Simulation summary

We ran PBEsol on an Ag_V center in Cu3Au-type VIr3 (1 in 8) and found that its electronic density of states near the Fermi level (within about 0.4 eV) is 0.697 states/eV per atom.
We ran r2SCAN on SrAgAl6 (P4/mmm) and found that its heat of formation is -0.2 eV per atom.
When a v_S⁰ center in KVS2O8 (R-3) (36-atom cell) is calculated with r2SCAN (remark: doubtful: the moment doesn't fit the electron count, so bands are partly filled on this k-mesh), the net spin magnetic moment per cell is 3.034 μB and the largest on-site spin moment is 1.446 μB.
We ran HSE06 on a Sr_Ca⁰ center (site 3 of 3) in SrCa5Ag6 (P2/m) (24-atom cell) and found that its electronic density of states near the Fermi level (within about 0.4 eV) is 0.595 states/eV per atom.
When a (11-20) slab of LaAlWO6 (P312) (10.1 Å film) is calculated with PBEsol, the ionisation energy is 7.0 eV.
We ran PBEsol on BaPd2Ga (Pmmn) and found that its electronic density of states near the Fermi level (within about 0.2 eV) is 0.381 states/eV per atom, its shear modulus (VRH average) is 20.61 GPa, its Young's modulus (Voigt–Reuss–Hill average) is 55.16 GPa, its νH is 0.338, its aggregate compressional wave velocity VP is 3.321 km s⁻¹ and its speed of sound (shear waves, polycrystal) is 1.644 km s⁻¹.
When a (311) slab of cubic dimagnesium silicide (11.4 Å film) is calculated with LDA (remark: doubtful: it includes the strain energy of another functional's geometry), the surface energy is 1.3 J m-2.
We ran SevenNet-l3i5 (machine-learned potential) on an Al_Ge center (site 2 of 3) in SnGe6Si (I-4) (1 in 24) and found that its substitution energy is 0.1 eV.